First-principles data

HSE06 hybrid DFT predicts that Ba4MgTa10O30 [Imm2] has a calculated energy gap of 4.07 eV. HSE06 hybrid DFT predicts that Sc2MgSn2 [P4/mbm] has a calculated energy gap of 0.00 eV. HSE06 hybrid DFT gives PbBiInO6 [P42nm] a calculated energy gap of 0.59 eV. HSE06 hybrid DFT gives Na3ScSb2S6 [C2/m] a calculated energy gap of 2.02 eV. HSE06 hybrid DFT gives C11H11N5O7 [P-1] a calculated energy gap of 2.58 eV. HSE06 hybrid DFT gives K2WBr6 [I4/m] a calculated energy gap of 1.26 eV. HSE06 hybrid DFT gives FeCoP [Pnma] a calculated energy gap of 0.00 eV. r2SCAN meta-GGA gives Mg8RhAu2 [C2/m] a calculated energy gap of 0.00 eV. HSE06 hybrid DFT gives PbGa2Se2S2 [Cccm] a calculated energy gap of 2.88 eV. HSE06 hybrid DFT gives Rh4IrIn5 [P4/mmm] a calculated energy gap of 0.00 eV. r2SCAN meta-GGA predicts that Ca2Ni2Ge [Fdd2] has a calculated energy gap of 0.00 eV. r2SCAN meta-GGA predicts that Mg4RhPtIn2 [P-6m2] has a calculated energy gap of 0.00 eV. HSE06 hybrid DFT gives Ba2ZrS4 [Pnma] a calculated energy gap of 3.23 eV. HSE06 hybrid DFT predicts that NaLiAc2Te4 [P2/m] has a calculated energy gap of 2.04 eV. r2SCAN+rVV10 gives NpBr2Cl3 [Imm2] a calculated energy gap of 1.17 eV. HSE06 hybrid DFT gives K3MoN3 [Cmcm] a calculated energy gap of 2.18 eV.